compound, case, functional, remark, C_Q(⁷¹Ga) [MHz], EFG asymmetry parameter η
a-InGaZnO4 cooled at a rate of 3 × 10¹² K/s, "Ga atom (bonded to 4 O; 3.39 Å from the defect) at an O vacancy holding one H (charge -1; as H on metal; the missing O was bonded to 1 In, 1 Ga and 2 Zn; nearest metals Ga at 1.2 Å, Ga at 1.7 Å, Ga at 2.8 Å, Zn at 3.0 Å and In at 3.3 Å)", r2SCAN, "such values missed their lab check; a learned potential made the glass; it may ionize in a larger cell; metals trap two of the electrons, and in HSE06 such forms are almost never as stable as charge +1", -10.8, 0.61